PET-MAD-S 1.6 (machine-learned potential) run on yttrium scandium tungsten oxide (Y4Sc2WO12) (P1) finished: Voigt–Reuss–Hill shear modulus = 69.86 GPa, VRH Young's modulus = 181.5 GPa, maximum phonon frequency at Γ (simulation cell) = 806.5 cm⁻¹, ΔH_mix relative to Sc6WO12 (R-3) and Y6WO12 (R-3) = 8.970 meV atom⁻¹, Voigt-Reuss-Hill Poisson ratio ν_VRH = 0.299, polycrystalline longitudinal sound velocity = 6.593 km/s
GGA-PBEsol run on CuAgGa2Se2Te2 (P1) finished: Voigt–Reuss–Hill shear modulus = 22.88 GPa, VRH Young's modulus = 60.70 GPa, Voigt-Reuss-Hill Poisson ratio ν_VRH = 0.327, polycrystalline longitudinal sound velocity = 3.878 km/s, aggregate shear-wave velocity V_S = 1.968 km/s
MACE-MPA-0 (machine-learned potential) run on Fe-Pd-Cu compound FePd2Cu (P4/mmm) finished: Voigt–Reuss–Hill shear modulus = 59.05 GPa, VRH Young's modulus = 157.7 GPa, C11 = 232.2 GPa, C12 = 86.85 GPa, C13 = 147.7 GPa, C33 = 214.2 GPa
PET-OMAD-S (machine-learned potential) run on K2CdSiSe4 (I-42m) finished: Voigt–Reuss–Hill shear modulus = 11.94 GPa, VRH Young's modulus = 30.64 GPa, C11 = 40.38 GPa, C12 = 12.44 GPa, C13 = 9.85 GPa, C33 = 72.86 GPa
SevenNet-0 (machine-learned potential) run on BaAg2SiTe3Se (Cm) finished: Voigt–Reuss–Hill shear modulus = 8.23 GPa, VRH Young's modulus = 22.74 GPa, maximum phonon frequency at Γ (simulation cell) = 364.2 cm⁻¹, Voigt-Reuss-Hill Poisson ratio ν_VRH = 0.382, polycrystalline longitudinal sound velocity = 2.776 km/s, aggregate shear-wave velocity V_S = 1.214 km/s
r²SCAN run on indium bismuth phosphide (In4BiP3) (P-43m) finished: Voigt–Reuss–Hill shear modulus = 27.54 GPa, VRH Young's modulus = 71.11 GPa, maximum phonon frequency at Γ (simulation cell) = 290.6 cm⁻¹, ΔH_mix relative to InP (F-43m) and InBi (F-43m) = 74.18 meV atom⁻¹, Voigt-Reuss-Hill Poisson ratio ν_VRH = 0.291, polycrystalline longitudinal sound velocity = 4.111 km/s
MACE-MPA-0 (machine-learned potential) run on cesium sodium osmium oxide (CsNaOsO4) (I-4) finished: Voigt–Reuss–Hill shear modulus = 4.66 GPa, VRH Young's modulus = 12.78 GPa, C11 = 32.70 GPa, C12 = 9.45 GPa, C13 = 11.38 GPa, C33 = 21.94 GPa
GGA-PBEsol run on MgSc2SiO6 (R-3) finished: Voigt–Reuss–Hill shear modulus = 92.84 GPa, VRH Young's modulus = 231.2 GPa, C11 = 334.4 GPa, C12 = 129.2 GPa, C13 = 53.10 GPa
MACE-MPA-0 (machine-learned potential) run on In2Ga2Al2SbAs5 (P1) finished: Voigt–Reuss–Hill shear modulus = 26.68 GPa, VRH Young's modulus = 69.42 GPa, maximum phonon frequency at Γ (simulation cell) = 330.4 cm⁻¹, ΔH_mix relative to InGaAlAs3 (Cc) and InGaAlSb3 (Cc) = 6.857 meV atom⁻¹, Voigt-Reuss-Hill Poisson ratio ν_VRH = 0.301, Vickers hardness (empirical model) = 4.029 GPa
MACE-MPA-0 (machine-learned potential) run on Ca-Pd-Al compound CaPdAl6 (P4/mmm) finished: Voigt–Reuss–Hill shear modulus = 34.74 GPa, VRH Young's modulus = 90.24 GPa, C11 = 112.5 GPa, C12 = 44.47 GPa, C13 = 59.70 GPa, C33 = 124.9 GPa
PET-MAD-S 1.6 (machine-learned potential) run on Ag-Cu-Al compound AgCu2Al2 (P3m1) finished: Voigt–Reuss–Hill shear modulus = 54.06 GPa, VRH Young's modulus = 138.9 GPa, C11 = 181.1 GPa, C12 = 84.19 GPa, C13 = 51.73 GPa, C33 = 228.5 GPa
PET-OMat-S (machine-learned potential) run on CaMg3Sb2N6 (P1) finished: Voigt–Reuss–Hill shear modulus = 51.04 GPa, VRH Young's modulus = 131.7 GPa, Voigt-Reuss-Hill Poisson ratio ν_VRH = 0.290, polycrystalline longitudinal sound velocity = 6.464 km/s, aggregate shear-wave velocity V_S = 3.517 km/s, Debye temperature derived from elastic moduli = 476.0 K
MACE-MPA-0 (machine-learned potential) run on Pd2AuIn (P4/mmm) finished: Voigt–Reuss–Hill shear modulus = 45.13 GPa, VRH Young's modulus = 121.7 GPa, C11 = 185.2 GPa, C12 = 99.86 GPa, C13 = 117.5 GPa, C33 = 158.4 GPa
PET-MAD-S 1.6 (machine-learned potential) run on sodium platinum fluoride (Na2PtF6) (Fm-3m) finished: Voigt–Reuss–Hill shear modulus = 5.17 GPa, VRH Young's modulus = 14.71 GPa, C11 = 53.29 GPa, C12 = 20.46 GPa, C44 = 1.75 GPa, Voigt-Reuss-Hill Poisson ratio ν_VRH = 0.422
GGA-PBEsol run on Na2SnF6 (P-31m) finished: Voigt–Reuss–Hill shear modulus = 22.52 GPa, VRH Young's modulus = 57.40 GPa, C11 = 64.95 GPa, C12 = 24.88 GPa, C13 = 33.89 GPa
PET-MAD-S 1.6+D3(BJ) (machine-learned potential) run on stannite Ag2CdGeSe4 finished: Voigt–Reuss–Hill shear modulus = 12.33 GPa, VRH Young's modulus = 34.30 GPa, C11 = 61.60 GPa, C12 = 47.76 GPa, C13 = 46.84 GPa, C33 = 64.65 GPa
MACE-MPA-0 (machine-learned potential) run on TiNb2C2 (R-3m) finished: Voigt–Reuss–Hill shear modulus = 111.6 GPa, VRH Young's modulus = 294.3 GPa, C11 = 494.8 GPa, C12 = 189.3 GPa, C13 = 160.9 GPa, C33 = 435.5 GPa
PET-OMAD-S (machine-learned potential) run on GaAl2PN2 (P3m1) finished: Voigt–Reuss–Hill shear modulus = 64.59 GPa, VRH Young's modulus = 166.5 GPa, C11 = 212.6 GPa, C12 = 89.21 GPa, C13 = 71.92 GPa, C33 = 301.9 GPa
MACE-MPA-0 (machine-learned potential) run on V2MoAu (P4/nmm) finished: Voigt–Reuss–Hill shear modulus = 55.26 GPa, VRH Young's modulus = 152.1 GPa, C11 = 319.4 GPa, C12 = 153.1 GPa, C13 = 161.0 GPa, C33 = 257.2 GPa
GFN1-xTB (tight binding) run on B4N2PAs (P3m1) finished: Voigt–Reuss–Hill shear modulus = 152.5 GPa, VRH Young's modulus = 368.9 GPa, C11 = 399.6 GPa, C12 = 104.9 GPa, C13 = 79.33 GPa
Stillinger-Weber (force field) run on Hg2Zn2STe3 (Pm) finished: Voigt–Reuss–Hill shear modulus = 17.26 GPa, VRH Young's modulus = 46.99 GPa, Voigt-Reuss-Hill Poisson ratio ν_VRH = 0.361, polycrystalline longitudinal sound velocity = 3.381 km/s, aggregate shear-wave velocity V_S = 1.576 km/s, Debye temperature derived from elastic moduli = 173.4 K
SevenNet-l3i5 (machine-learned potential) run on Hg3Al3Sb3SO2 (Cm) finished: Voigt–Reuss–Hill shear modulus = 12.53 GPa, VRH Young's modulus = 34.00 GPa, Voigt-Reuss-Hill Poisson ratio ν_VRH = 0.357, polycrystalline longitudinal sound velocity = 3.157 km/s, aggregate shear-wave velocity V_S = 1.490 km/s, Debye temperature derived from elastic moduli = 165.9 K
MACE-MPA-0 (machine-learned potential) run on Ti-Rh-Cu compound TiRhCu (I4mm) (remark: doubtful: the cell is unstable against strain in DFT) finished: Voigt–Reuss–Hill shear modulus = 60.74 GPa, VRH Young's modulus = 162.1 GPa, C11 = 205.6 GPa, C12 = 171.6 GPa, C13 = 109.5 GPa, C33 = 277.0 GPa
PET-OMat-S (machine-learned potential) run on Li2CdI4 (P-42m) finished: Voigt–Reuss–Hill shear modulus = 4.87 GPa, VRH Young's modulus = 12.65 GPa, C11 = 14.27 GPa, C12 = 7.24 GPa, C13 = 9.19 GPa, C33 = 15.18 GPa